Computed values

Calculations on B4N2PAs [#156] with MS-B86bl yield a mean atomic volume of 9 Å3/atom.
Calculations on AlZnBSe4 [#82] (lattice fixed to that of ZnAlBS4) with PBEsol yield a lowest zone-centre optic mode frequency (negative when imaginary) of 88.71 1/cm, a mean high-frequency relative permittivity of 7.722, a directionally averaged long-wavelength refractive index of 2.779 and a signed birefringence (nε − nω) of -0.070.
With PET-OMat-S (machine-learned potential), we obtain for Sn2PtFeNb2 [#122] (+3% biaxial strain parallel to (100)) (remark: without LO-TO splitting) a highest-frequency Γ mode without LO–TO splitting of 246 1/cm.
With HSE06, we obtain for Au2Sb [Fm-3m] a formation energy from the elements of 0.1 eV atom⁻¹.